Simulation summary

Crystal, Space group, Case, Method, Calculated electronic band gap [eV]
HfGeO4, Cmmm, on the lattice of TiGeO4, GW (G0W0 from PBE), 3.91